DFT results

compound & space group & method & remark & result \\
\hline
In3GaBP2As3 & C2 & DFT (r2SCAN) & - & density 5.176 g/cm³; mean distance to the nearest neighbour 2.369 Å; lattice constant a 5.610 Å; lattice constant b 28.69 Å; lattice constant c 5.674 Å; β of the conventional cell 90.26 ° \\
In4SeS7 & #8 & rVV10 & - & density 4.416 g/cm³; mean distance to the nearest neighbour 2.436 Å; lattice constant a 21.48 Å; lattice constant b 3.838 Å; lattice constant c 7.144 Å; β of the conventional cell 103.1 ° \\
Ba2Ca2Au4BiSb3 & Cm & DFT (r2SCAN) & - & density 8.308 g/cm³; mean distance to the nearest neighbour 2.966 Å; lattice constant a 19.38 Å; lattice constant b 4.751 Å; lattice constant c 8.235 Å; β of the conventional cell 115.1 ° \\
Hf2Ta3WSn2 & #6 & DFT (PBEsol) & - & density 14.21 g/cm³; mean distance to the nearest neighbour 2.807 Å; mean distance from W to its 8 nearest neighbours 2.787 Å; mean distance from Ta to its 8 nearest neighbours 2.879 Å \\
CuTi2Si2 & C2/m & DFT (r2SCAN) & - & density 5.046 g/cm³; mean distance to the nearest neighbour 2.404 Å; lattice constant a 9.543 Å; lattice constant b 3.701 Å; lattice constant c 9.043 Å; β of the conventional cell 117.4 ° \\
magnesium azide & #70 & DFT (r2SCAN) & doubtful: the result may have an error that comes from the set-up or the analysis & density 1.571 g/cm³; lattice constant c 14.74 Å \\
CdHg5S3Se3 & #8 & DFT (r2SCAN) & - & density 7.218 g/cm³; mean distance to the nearest neighbour 2.588 Å; lattice constant a 7.412 Å; lattice constant b 12.84 Å; lattice constant c 7.427 Å; β of the conventional cell 109.4 ° \\
CoNiPt2Se8 & #1 & r2SCAN+rVV10 & - & density 8.156 g/cm³; mean distance to the nearest neighbour 2.406 Å; lattice constant a 8.052 Å; lattice constant b 8.112 Å; lattice constant c 8.851 Å; mean distance from Co to its 6 nearest neighbours 2.377 Å \\
Ti2Rh2AsP & #115 & hybrid DFT (HSE06) & - & density 7.084 g/cm³; mean distance to the nearest neighbour 2.486 Å; mean distance from As to its 4 nearest neighbours 2.517 Å; mean distance from P to its 4 nearest neighbours 2.471 Å \\
Cu4Ge2SeS5 & #1 & DFT (r2SCAN) & - & density 4.706 g/cm³; mean distance to the nearest neighbour 2.258 Å; lattice constant a 6.481 Å; lattice constant b 6.508 Å; lattice constant c 6.512 Å; mean distance from Se to its 4 nearest neighbours 2.389 Å \\
Cu8Li3Zn3 & #12 & DFT (r2SCAN) & - & density 7.155 g/cm³; mean distance to the nearest neighbour 2.550 Å; lattice constant a 4.428 Å; lattice constant b 18.11 Å; lattice constant c 4.428 Å; β of the conventional cell 108.6 ° \\
Cu2W2O7 & #2 & DFT (r2SCAN) & - & density 7.505 g/cm³; mean distance to the nearest neighbour 1.824 Å; lattice constant a 6.018 Å; lattice constant b 7.199 Å; lattice constant c 7.200 Å; mean distance from W to its 4 nearest neighbours 1.849 Å \\
Ca2PdPtO6 & #149 & hybrid DFT (HSE06) & - & density 5.816 g/cm³; mean distance to the nearest neighbour 2.078 Å; lattice constant a 5.419 Å; lattice constant c 5.363 Å; mean distance from Pd to its 6 nearest neighbours 1.998 Å; mean distance from Pt to its 6 nearest neighbours 2.010 Å \\
Ta3NbN4O4 & #8 & DFT (r2SCAN) & - & density 7.742 g/cm³; mean distance to the nearest neighbour 1.944 Å; lattice constant a 13.07 Å; lattice constant b 3.862 Å; lattice constant c 6.741 Å; β of the conventional cell 107.7 ° \\
AlInGa4Te3S3 & #8 & HSE06+D3 & - & density 4.659 g/cm³; mean distance to the nearest neighbour 2.450 Å; lattice constant a 16.94 Å; lattice constant b 3.876 Å; lattice constant c 10.21 Å; β of the conventional cell 107.0 ° \\
Ag6AsPO6 & #146 & DFT (r2SCAN) & - & density 7.251 g/cm³; mean distance to the nearest neighbour 1.951 Å; lattice constant a 8.066 Å; lattice constant c 10.35 Å; mean distance from As to its 3 nearest neighbours 1.751 Å; mean distance from P to its 3 nearest neighbours 1.571 Å \\
PtAuMgAg & #10 & DFT (r2SCAN) & - & density 13.07 g/cm³; mean distance to the nearest neighbour 2.779 Å; mean distance from Ag to its 12 nearest neighbours 2.869 Å; mean distance from Mg to its 12 nearest neighbours 2.869 Å \\
Pd3Cu2 & #139 & DFT (r2SCAN) & - & density 10.90 g/cm³; mean distance to the nearest neighbour 2.612 Å; mean distance from Pd to its 12 nearest neighbours 2.699 Å \\
Zr2TiSi2 & P4/mbm & DFT (r2SCAN) & - & density 5.378 g/cm³; mean distance to the nearest neighbour 2.598 Å; lattice constant a 6.866 Å; lattice constant c 3.752 Å; mean distance from Ti to its 4 nearest neighbours 2.712 Å; mean distance from Zr to its 4 nearest neighbours 2.754 Å \\
Hf11TiN16 & Pm & hybrid DFT (HSE06) & - & density 11.15 g/cm³; mean distance to the nearest neighbour 2.091 Å; lattice constant a 9.699 Å; lattice constant b 3.219 Å; lattice constant c 10.66 Å; β of the conventional cell 90.68 ° \\
NaAcPb2Se3S & #44 & hybrid DFT (HSE06) & - & density 6.704 g/cm³; mean distance to the nearest neighbour 3.033 Å; lattice constant a 6.103 Å; lattice constant b 6.164 Å; lattice constant c 12.29 Å; mean distance from S to its 6 nearest neighbours 3.048 Å \\
Mg2Al3GaO8 & Cm & DFT (r2SCAN) & - & density 4.040 g/cm³; mean distance to the nearest neighbour 1.869 Å; lattice constant a 9.971 Å; lattice constant b 5.730 Å; lattice constant c 5.753 Å; β of the conventional cell 125.1 ° \\
Mg2Hf2SbAs & #63 & DFT (r2SCAN) & - & density 7.733 g/cm³; mean distance to the nearest neighbour 2.821 Å; lattice constant a 5.991 Å; lattice constant b 14.43 Å; lattice constant c 5.986 Å; mean distance from Sb to its 9 nearest neighbours 2.980 Å \\
Ni2InSnBi2 & #132 & DFT (r2SCAN) & - & density 9.649 g/cm³; mean distance to the nearest neighbour 2.762 Å; lattice constant a 6.388 Å; lattice constant c 6.485 Å; mean distance from Sn to its 4 nearest neighbours 2.725 Å; mean distance from Bi to its 4 nearest neighbours 2.781 Å \\
Li4Al2Ga2Te5Se3 & #1 & DFT (PBEsol) & - & density 4.226 g/cm³; mean distance to the nearest neighbour 2.515 Å; lattice constant a 7.120 Å; lattice constant b 7.168 Å; lattice constant c 8.729 Å; mean distance from Te to its 4 nearest neighbours 2.672 Å \\
BaSrRu2Ir2O12 & C2 & DFT (r2SCAN) & doubtful & density 6.401 g/cm³; mean distance to the nearest neighbour 2.013 Å; lattice constant a 11.92 Å; lattice constant b 9.191 Å; lattice constant c 5.305 Å; β of the conventional cell 116.4 ° \\
Al2Ga2Se3S2 & #8 & DFT (r2SCAN) & - & density 4.540 g/cm³; mean distance to the nearest neighbour 2.499 Å; lattice constant a 12.72 Å; lattice constant b 3.662 Å; lattice constant c 9.157 Å; β of the conventional cell 122.0 ° \\
TiV3N2 & Imma & DFT (r2SCAN) & - & density 5.751 g/cm³; mean distance to the nearest neighbour 1.970 Å; lattice constant a 5.839 Å; lattice constant b 6.625 Å; lattice constant c 6.829 Å; mean distance from Ti to its 3 nearest neighbours 2.046 Å \\
Na3CuHg2Ge2S8 & #5 & hybrid DFT (HSE06) & - & density 4.087 g/cm³; mean distance to the nearest neighbour 2.359 Å; lattice constant a 7.921 Å; lattice constant b 12.10 Å; lattice constant c 7.932 Å; β of the conventional cell 90.15 ° \\
Zn2SnGeP4 & #82 & DFT (PBEsol) & - & density 4.405 g/cm³; mean distance to the nearest neighbour 2.368 Å; lattice constant a 5.526 Å; lattice constant c 11.01 Å; mean distance from Zn to its 4 nearest neighbours 2.357 Å \\
Zr2SeS & Pc & DFT (r2SCAN) & - & density 6.401 g/cm³; mean distance to the nearest neighbour 2.673 Å; lattice constant a 4.982 Å; lattice constant b 4.981 Å; lattice constant c 6.622 Å; β of the conventional cell 112.1 ° \\
Ba8Ag2AsP & #12 & DFT (r2SCAN) & - & density 3.797 g/cm³; mean distance to the nearest neighbour 3.217 Å; lattice constant a 15.87 Å; lattice constant b 9.453 Å; lattice constant c 11.41 Å; β of the conventional cell 133.5 ° \\